When defect chalcopyrite manganese selenogallate(100) (outermost layer a half layer of Se, subsurface MnGa₂, from the bulk band edges) is calculated with r2SCAN meta-GGA, the electron affinity is 4.49 eV.